trigonal HfWMo₂N₄ (hafnium tungsten molybdenum nitride) [P3m1]
functional: optB88-vdW
D(E) averaged from about 0.2 eV below to about 0.2 eV above EF: 0.368 states/eV per atom

W3Mo3B2P2 [Amm2], +2% biaxial strain in the (001) plane, other dimensions held
functional: PBEsol
D(E) averaged from about 0.2 eV below to about 0.2 eV above EF: 0.566 states/eV per atom
strain energy per atom: 18.14 meV per atom
average in-plane stress (tensile positive): 11.00 GPa